| Compound | Space group | Method | Remark | Result |
|---|---|---|---|---|
| Zr3TaSe8 | R-3m | rVV10 | - | density of states within about 0.4 eV of the Fermi level 0.343 states/eV per atom; shear modulus (Hill average) 16.20 GPa; Young's modulus (Hill average) 42.23 GPa; elastic constant C11 106.8 GPa; elastic constant C12 25.07 GPa; elastic constant C13 12.69 GPa |
| C6H12N2S4 | P-1 | HISS | doubtful | electron effective mass 0.62 electron masses |
| cubic NbIrCu4 | F-43m | DFT-LDA | - | volume 12.2 Å³ per atom |
| cubic TaGe | P213 | revTPSS | doubtful: it includes the strain energy of another functional's geometry | formation energy -0.44 eV per atom |